Computed values

the gas-phase dissociative ionization e⁻ + AlMeF2 → AlMeF + F⁺ + 2 e⁻ was studied in ωB97M-V//ωB97X-D3(BJ) (remark: not checked against measurements), where its reaction threshold energy from thermochemistry at 0 K equals 24.26 eV. dissociative electron ionisation of an isolated SnClBr molecule giving neutral SnCl, Br⁺ and 2 outgoing electrons was studied in r²SCAN-D4//ωB97X-D3(BJ) (remark: not checked against measurements), where its reaction threshold energy from thermochemistry at 0 K equals 15.27 eV.